First-principles data

According to r2SCAN, RbAuC₂ [#123] has a formation energy of 0.06 eV/atom. At the r2SCAN level, Al₂SSe₂ [#8] shows a formation energy of -1.08 eV/atom. At the PBEsol level, Zr₂PdAuCu₂In₂ [#115] shows a formation energy of -0.46 eV/atom. At the PBEsol level, BaGa₂O₄ [#227] shows a formation energy of -1.97 eV/atom. According to HSE06, Ta₂RuRh [#225] (remark: doubtful: it includes the strain energy of another functional's geometry) has a formation energy of -0.36 eV/atom. According to rSCAN, SnTi₂Se₆ [#148] (remark: doubtful: it includes the strain energy of another functional's geometry) has a formation energy of -0.94 eV/atom. According to HSE06, TaTiPd₄Zn₂ [#65] has a formation energy of -0.60 eV/atom. At the r2SCAN level, Mo₆Sn₂O [#164] shows a formation energy of -0.01 eV/atom. At the r2SCAN+SOC level, Hf₃VC₄ [#139] shows a formation energy of -0.89 eV/atom. According to PBEsol, A15 Nb₃Sb has a formation energy of -0.34 eV/atom. According to LDA, Sn4Ge2SeTe5 [P3m1] (remark: doubtful: it includes the strain energy of another functional's geometry) has a formation energy of -0.25 eV/atom. According to vdW-DF-cx, Cs₂TaOF₅ [#107] has a formation energy of -3.30 eV/atom. At the PBEsol level, LaLuNiCu [#38] shows a formation energy of -0.26 eV/atom. At the PET-OMAD-S (machine-learned potential) level, NbPt₂Al₃ [#123] shows a formation energy of -0.72 eV/atom. According to PBEsol, ordered Sr₀.₅Ca₀.₅PdSi [#99] has a formation energy of -0.70 eV/atom. According to r2SCAN, LiTaF₆ [#225] has a formation energy of -3.49 eV/atom. At the PBEsol level, ordered MgMnSn₀.₅Si₀.₂₅Ge₀.₂₅ [#44] shows a formation energy of -0.10 eV/atom. At the PBEsol+D3(BJ) level, Cu₂GaBTe₄ [#82] shows a formation energy of 0.02 eV/atom. At the BLYP+D3(BJ) level, ordered Mg₀.₄Zn₀.₆S₀.₈Se₀.₂ [#160] (remark: doubtful: it includes the strain energy of another functional's geometry) shows a formation energy of -1.23 eV/atom. At the PBEsol level, RbCuS [#63] shows a formation energy of -0.71 eV/atom. According to BEEF-vdW, Ti₂PdNiZn₂In₂ [#115] has a formation energy of -0.23 eV/atom. At the SevenNet-0 (machine-learned potential) level, InAl₃N₃P [#6] shows a formation energy of -0.71 eV/atom. At the r2SCAN level, Sc₄GaAs₅ [#44] shows a formation energy of -0.94 eV/atom. According to RPA@r2SCAN, LiTiPtIn [#216] has a formation energy of -0.71 eV/atom.